{"formula": "polar o-phase (Pca21) Hf₀.₅Zr₀.₅O₂ (010) film with 6 layers of metal ions and vacuum on both sides", "case": "polar axis c, Hf and Zr in alternate planes, 2×1 cell, bare, doped with 2 Y for Hf and 1 O vacancy per 53 Å² cell, dopants in the outermost cation layer", "xc": "r2SCAN+rVV10", "remark": "this method missed its lab check; includes a rearrangement of a face with the dopants in the middle", "E_seg (vs. film center, negative = favorable) [eV per Y]": -0.014}